O1 Pd1 Ti3 (space group Pm-3m, #221) by PBE => ρ 6.39 g cm⁻³, E_compound − E_competing phases 14 meV/atom, E_coh per atom 5.84 eV/atom, density of states at the Fermi energy 1.02 per eV per atom
H1 Mo2 N1 (space group P63/mmc, #194), spin polarisation off by r2SCAN => compression modulus 332 GPa
Mg1 Ni2 Sb2 Ti1 (space group I-42d, #122) by PBE => ρ 6.64 g cm⁻³, E_coh per atom 4.17 eV/atom
Cs5PtSeI (space group R3m), no spin by r2SCAN => ρ 4.85 g cm⁻³, E_coh per atom 2.53 eV/atom